DFT results

r2SCAN+rVV10 gives C15H14Cl2N2O2 (P-1) a minimum H–N interatomic distance of 1.01 Å, a minimum C–H interatomic distance of 1.08 Å, a minimum C–O interatomic distance of 1.23 Å, a minimum C–N interatomic distance of 1.33 Å, a smallest carbon–carbon separation d_min of 1.38 Å and a minimum C–Cl interatomic distance of 1.73 Å.
r2SCAN+rVV10 predicts that RuBrCl6 (C2/c) has a minimum Ru–Cl interatomic distance of 2.26 Å and a minimum Br–Cl interatomic distance of 2.39 Å.
r2SCAN+rVV10 predicts that C12H23PSe (P-1) has a minimum C–H interatomic distance of 1.09 Å, a minimum C–P interatomic distance of 1.82 Å and a minimum P–Se interatomic distance of 2.13 Å.
r2SCAN gives BaSrPtO4 (I4mm) a minimum Pt–O interatomic distance of 2.02 Å, a minimum Sr–O interatomic distance of 2.51 Å and a minimum Ba–O interatomic distance of 2.54 Å.
r2SCAN predicts that Zr2RhCu (P21/m) has a minimum Zr–Rh interatomic distance of 2.71 Å and a minimum Rh–Cu interatomic distance of 2.73 Å.
r2SCAN gives CaNiCuZn (R3m) a minimum Ni–Zn interatomic distance of 2.40 Å, a minimum Cu–Zn interatomic distance of 2.43 Å and a minimum Ca–Ni interatomic distance of 2.77 Å.
r2SCAN predicts that Sr2CaGe2N2 (P2_1/m) has a minimum Ge–N interatomic distance of 1.87 Å, a minimum Ca–N interatomic distance of 2.35 Å, a smallest germanium–germanium separation d_min of 2.43 Å and a minimum Sr–N interatomic distance of 2.49 Å.
r2SCAN+rVV10 gives BaBi2Te4 (Cmcm) a minimum Bi–Te interatomic distance of 3.04 Å and a minimum Ba–Te interatomic distance of 3.37 Å.
r2SCAN predicts that Ba2Sr (Cm) has a minimum Ba–Sr interatomic distance of 4.39 Å, a smallest strontium–strontium separation d_min of 4.41 Å and a smallest barium–barium separation d_min of 4.43 Å.
r2SCAN gives Ni2RuIr (I-4m2) a minimum Ni–Ir interatomic distance of 2.55 Å and a minimum Ni–Ru interatomic distance of 2.55 Å.
r2SCAN+rVV10 predicts that BaSrPdGa (R3m) has a minimum Pd–Ga interatomic distance of 2.58 Å, a minimum Sr–Ga interatomic distance of 3.25 Å and a minimum Ba–Pd interatomic distance of 3.36 Å.
r2SCAN predicts that La4Ga3Si (Pmm2) has a minimum Ga–Si interatomic distance of 2.59 Å, a smallest gallium–gallium separation d_min of 2.61 Å, a minimum La–Ga interatomic distance of 3.21 Å and a minimum La–Si interatomic distance of 3.22 Å.
r2SCAN+rVV10 gives ZrSn2F8 (C2/m) a minimum Zr–F interatomic distance of 2.01 Å and a minimum Sn–F interatomic distance of 2.15 Å.
r2SCAN+rVV10 gives Rb2AuSb (Cmcm) a minimum Au–Sb interatomic distance of 2.66 Å and a minimum Rb–Au interatomic distance of 3.60 Å.
r2SCAN predicts that BaNiGa3 (Cmcm) has a minimum Ni–Ga interatomic distance of 2.45 Å and a minimum Ba–Ga interatomic distance of 3.32 Å.
r2SCAN predicts that LaZnAl2Si (I4mm) has a minimum Zn–Si interatomic distance of 2.45 Å, a minimum Zn–Al interatomic distance of 2.54 Å and a minimum La–Si interatomic distance of 3.22 Å.
r2SCAN predicts that PrPt (Pnma) has a smallest platinum–platinum separation d_min of 2.96 Å and a minimum Pr–Pt interatomic distance of 2.98 Å.
r2SCAN+rVV10 gives C4H6CuN6S2 (P2_1/c) a minimum N–H interatomic distance of 1.01 Å, a minimum C–H interatomic distance of 1.09 Å, a minimum C–N interatomic distance of 1.30 Å, a minimum C–S interatomic distance of 1.74 Å and a minimum Cu–N interatomic distance of 1.97 Å.
r2SCAN predicts that RbClF2 (P6_3/mmc) has a minimum Cl–F interatomic distance of 1.87 Å and a minimum Rb–F interatomic distance of 2.83 Å.
r2SCAN+rVV10 predicts that SnGe3Cl8 (P1) has a minimum Ge–Cl interatomic distance of 2.28 Å and a minimum Sn–Cl interatomic distance of 2.50 Å.
r2SCAN gives Sr2NiIn2Sn4 (I4/mmm) a minimum Ni–Sn interatomic distance of 2.62 Å, a minimum Ni–In interatomic distance of 2.64 Å and a minimum Sr–Sn interatomic distance of 3.45 Å.
r2SCAN+rVV10 gives Y5TeSe5 (C2/m) a minimum Y–Se interatomic distance of 2.81 Å and a minimum Y–Te interatomic distance of 2.91 Å.
r2SCAN+rVV10 predicts that CoTh6Cl15 (Im-3m) has a minimum Co–Th interatomic distance of 2.73 Å and a minimum Th–Cl interatomic distance of 2.79 Å.
r2SCAN gives ordered Ta1.5Nb1.5Ru (Immm) a minimum Ta–Ru interatomic distance of 2.76 Å, a minimum Nb–Ru interatomic distance of 2.78 Å, a smallest niobium–niobium separation d_min of 2.82 Å and a minimum Ta–Nb interatomic distance of 2.82 Å.